First-principles data

Crystal & Case & Functional & Remark & Retained spectral weight (unfolded band, Fermi surface) [%] & Beryllium admixture in the band at the Fermi energy [%] & Site-projected band weight at the Fermi surface (replaced atom, before doping) [%] \\
\hline
c-Si (Fd-3m) at a substitutional Be doping level of 3.9×10²⁰ cm⁻³ (atomic fraction 0.781%) & periodic dopants in the neutral charge state, lattice vectors of the r2SCAN-relaxed undoped host, spin-orbit effects omitted & LAK on r²SCAN geometries & not checked against measurements & 57 & 7.8 & 0.8 \\